magnesium zirconate (R3c, #161); r2SCAN meta-GGA; theoretical minimum direct energy gap 5.31 eV
ScCu2NaF8 (P4/mcc, #124); r2SCAN+U; theoretical minimum direct energy gap 3.72 eV
CoAgF5 (C2/c, #15); r2SCAN+U; theoretical minimum direct energy gap 1.13 eV
Al3YN4 (I-42m, #121); r2SCAN meta-GGA; theoretical minimum direct energy gap 3.51 eV
AlNiLa3S7 (P63, #173); HSE06 hybrid DFT; theoretical minimum direct energy gap 3.08 eV
barium nitride (R-3c, #167); r2SCAN meta-GGA; theoretical minimum direct energy gap 0.35 eV
Ca4V3O7 (Immm); r2SCAN+U; theoretical minimum direct energy gap 0.83 eV
indium vanadate (Pca21, #29); r2SCANh; theoretical minimum direct energy gap 2.81 eV; density 5.97 g/cc; decomposition energy (negative if stable) 229 meV atom⁻¹; vs experiment: InVO4 (phase not stated): density 4.61 g/cm³ (crystalline phase)
ordered CuTe0.5S1.5 (P-1, #2), no spin; r2SCAN+rVV10; theoretical minimum direct energy gap 0.69 eV
In2Tl2Se3 (P21/c, #14); HSE06+D3; theoretical minimum direct energy gap 1.47 eV; theoretical fundamental gap including spin–orbit effects 0.90 eV; density 7.26 g/cc; decomposition energy (negative if stable) 33 meV atom⁻¹
Tl6Ba6Hf4IrTa7O36 (P3m1); HSE06 hybrid DFT; theoretical minimum direct energy gap 2.88 eV
FeCoLi3S4 (P1, #1); r2SCAN meta-GGA; theoretical minimum direct energy gap 1.32 eV
Cu2Mn4WTe8 (P-42m); HSE06 hybrid DFT; theoretical minimum direct energy gap 1.75 eV; theoretical fundamental gap including spin–orbit effects 1.31 eV
lithium gallate (Cmc21, #36), no spin; r2SCAN+U; theoretical minimum direct energy gap 4.83 eV; vs experiment: LiGaO2 (orthorhombic, Pna21): band gap 5.6 eV
AlKSiSe4 (I222, #23); HSE06 hybrid DFT; theoretical minimum direct energy gap 3.36 eV
TiY2O2N2 (R3m, #160); HSE06 hybrid DFT; theoretical minimum direct energy gap 2.60 eV